[BEEF-vdW] AgAlS2 (P3m1), Cr substitutional on Ag, sublattice concentration 1/9 (remark: doubtful: it includes the strain energy of another functional's geometry): substitution energy = 0.47 eV
[DFT-PBEsol] CaMo2Ge2C (P4/mmm), N substitutional on C, sublattice concentration 1/4: substitution energy = -1.30 eV
[DFT-r2SCAN] L12 FePd3 (Pm-3m), Cd substitutional on Fe, sublattice concentration 1/8: substitution energy = -0.52 eV
[BEEF-vdW] LiMnBO3 (P-6), Pb substitutional on Li, sublattice concentration 1/6 (remark: not the ground state): substitution energy = 5.15 eV
[DFT-r2SCAN] delafossite AgAlO2 (R-3m), S substitutional on O, sublattice concentration 1/26: substitution energy = 3.95 eV
[DFT-HSE06] Nb3Se4 (P63/m), Rh substitutional on Nb, sublattice concentration 1/12: substitution energy = 1.71 eV
[PET-OMat-S (machine-learned potential)] CoAlSi (P21/m), Cu substitutional on Co, sublattice concentration 1/12: substitution energy = 1.32 eV
[DFT-PBEsol] TiMoGa (I4mm), Zn substituting for Ga, 1 in 9: substitution energy = 0.90 eV
[DFT (LDA)] Ba2Pt3Ga (Pmm2), Si substitutional on Ga, sublattice concentration 1/4 (remark: doubtful: it includes the strain energy of another functional's geometry): substitution energy = -0.43 eV
[DFT-HSE06] Sc4N2Se3 (C2/m), O substitutional on N, sublattice concentration 1/6: substitution energy = -2.67 eV
[DFT-r2SCAN] In2MnTeO8 (Cmmm), Mg substitutional on In, sublattice concentration 1/4: substitution energy = -0.89 eV
[DFT (LDA)] SnZnSeTe (Cm), Sb substitutional on Se, sublattice concentration 1/9 (remark: doubtful: it includes the strain energy of another functional's geometry): substitution energy = 1.30 eV